r2SCAN+rVV10 predicts that SiHCl<sub>3</sub> adsorption on fluorinated bixbyite In<sub>2</sub>O<sub>3</sub>(111), bridging F coverage 3.4 nm⁻² (associative (non-dissociative) adsorption at 0.56 nm⁻²) (remark: not checked against measurements; at best metastable, as a reacted form is lower in r2SCAN+rVV10) has an adsorption energy E<sub>ads</sub> (negative = exothermic) of -1.05 eV.